Simulation summary

| Crystal | Space group | Case | Method | Remark | Result | experiment |
|---|---|---|---|---|---|---|
| Sr2ZrHfO6 | P4/mcc | - | PW91 | doubtful: it includes the strain energy of another functional's geometry | energy difference ΔE with respect to the I4/m ordered configuration 0.148 meV per atom | - |
| Y2ScInN4 | C2/m | - | RPBE | - | calculated band-gap energy 1.0 eV | - |
| CuMnO2 | P-1 | fixed NaMnO2 cell | GGA-PBE | - | magnetization M 0.0 μB/atom | - |
| Ta2WC3 | Cmcm | - | GGA-PBEsol | without LO-TO splitting | highest Γ-point phonon frequency 665 1/cm | - |
| Nb3WO8 | P2/m | - | GGA-PBE | - | average DOS within approximately ±0.4 eV of the Fermi level 0.454 states/eV per atom | - |
| HfTiS4 | P-3m1 | uniaxial strain ∥ [0001]: -1.2% | HSE03 | doubtful: the step to a band edge, which was taken from another method's bands, may not hold here | calculated band-gap energy 0.6 eV | - |
| Al4SbAs3 | Pmm2 | - | GGA-PBEsol | without LO-TO splitting | highest Γ-point phonon frequency 370 1/cm | - |
| rutile (TiO2) | - | +1% biaxial strain in (001), no Poisson relaxation | HSE | - | calculated band-gap energy 3.3 eV | unstrained TiO2 (rutile, P42/mnm): band gap 3.0 eV (direct) |
| TaNbW2 | Pmmm | - | PET-MAD-S 1.6 (machine-learned potential) | - | GH 72.10 GPa; Young's modulus E in the Hill approximation 191.3 GPa; Hill-averaged Poisson ratio 0.326; vL (polycrystal) 4.211 km/s; shear sound speed (polycrystalline) 2.139 km/s; ΘD (elastic) 278.1 K | - |
| Hf2TiNbN4 | Pmmm | - | MACE-MPA-0 (machine-learned potential) | - | ΔEf -1.6 eV/atom | - |
| Sr2HfPbO6 | Fm-3m | - | WC | - | calculated direct band gap 2.619 eV | - |
| Cd6ZnSTe6 | Cm | +1% equibiaxial strain in (100) | GGA-PBEsol | - | calculated direct band gap 0.585 eV | - |
| PbCdPF | P4/nmm | fixed CaCdPF cell | rVV10 | - | GH 31.46 GPa; Young's modulus E in the Hill approximation 84.34 GPa; C11 146.4 GPa; C12 66.27 GPa; C13 71.64 GPa | - |
| TaSiC2 | R3m | - | PET-OMAD-S (machine-learned potential) | - | ΔEf 0.1 eV/atom | - |
| Cd5ZnS6 | R3 | -3% equibiaxial strain in (0001) | Stillinger-Weber (force field) | - | atomic volume 23 Å3/atom | - |
| Cr2Sb3Nb3O14 | R-3m | - | PBE+U | - | atomic volume 12 Å3/atom | - |
| Sn2CTe2 | I4/mmm | - | rev-vdW-DF2 | - | average DOS within approximately ±0.2 eV of the Fermi level 0.385 states/eV per atom | - |
| α-NaAlO2 | R-3m | - | PBE0@PBE | - | calculated direct band gap 7.175 eV | - |
| Na2TaNbO6 | R3 | -1% equibiaxial strain in (0001) | SevenNet-l3i5 (machine-learned potential) | - | atomic volume 13 Å3/atom | - |
| NaLiY2S4 | P-1 | chemically ordered, P-1 | LDA | - | calculated band-gap energy 1.8 eV | - |
| MnCo2Ni | Pmm2 | - | GGA-PBE | - | cell length a 2.522 Å; lattice parameter b 3.501 Å; c-axis lattice parameter 5.040 Å; calculated density 8.638 g/cm^3; average distance from each atom to its closest neighbor 2.462 Å | - |
| EuAuIn4Ga | Pnma | - | PBE+U | - | ΔEf -0.3 eV/atom | - |
| TaWC2 | P4/mmm | +1.2% equibiaxial strain in (100) | GGA-PBE | - | average DOS within approximately ±0.2 eV of the Fermi level 0.415 states/eV per atom; ⟨vF⟩ 8.080 10⁵ m/s; avg. in-plane stress (+ = tension) 7.282 GPa | - |
| RuCuAl | F-43m | - | PET-MAD-S 1.6 (machine-learned potential) | - | vL (polycrystal) 4.755 km/s; shear sound speed (polycrystalline) 0.945 km/s; ΘD (elastic) 130.9 K | - |
| NbCo2Ni | P4/mmm | - | GGA-PBE | - | average DOS within approximately ±0.2 eV of the Fermi level 1.329 states/eV per atom; ⟨vF⟩ 2.465 10⁵ m/s; spin polarization around the Fermi energy -51.07 %; maximum spin magnetic moment on a single atom 1.402 μB | - |
| Ni3InBi | P-6m2 | - | MACE-MPA-0 (machine-learned potential) | without LO-TO splitting | highest Γ-point phonon frequency 217 1/cm | - |
| WSeTe | - | 2D sheet | GGA-PBEsol | - | cell length a 3.392 Å; lattice parameter b 5.859 Å; average distance from each atom to its closest neighbor 2.587 Å; separation of the outermost nuclei along the surface normal 3.678 Å; minimum first-shell distance around Se 2.521 Å; maximum distance from Se to its first-shell neighbors 2.538 Å | - |
| FeCo4Ni | P3m1 | - | EAM (force field) | - | B0 169 GPa | - |
| SnSiO4 | I4_1md | - | rigid-ion Morse (force field) | - | atomic volume 10 Å3/atom | - |
| Cr2MnSb3 | P-3m1 | +1% biaxial strain in (0001), no Poisson relaxation | SevenNet-l3i5 (machine-learned potential) | - | energy relative to the unstrained structure 1.605 meV per atom; avg. in-plane stress (+ = tension) 1.271 GPa | - |
| Lu2YAlO6 | I4/m | - | GGA-PBEsol | doubtful | direction-averaged hole mass mh (harmonic mean) 1.790 mₑ | - |
| InGaPAs | R3m | -1.5% biaxial strain in the (0001) plane | GGA-PBE | - | atomic volume 25 Å3/atom | - |